First-principles data

| compound | space group | case | functional | result |
|---|---|---|---|---|
| BaZn2O3 | Immm | Al on Zn's site | r2SCAN with HSE06 band edges | (+1/0) CTL below the CBM 0.01 eV |
| tetragonal Ba2TeSe2 | I4/mmm | vacant tellurium site | DD-RSH-CAM | (+2/0) CTL above the VBM 0.23 eV; (+2/0) CTL below the CBM 2.03 eV |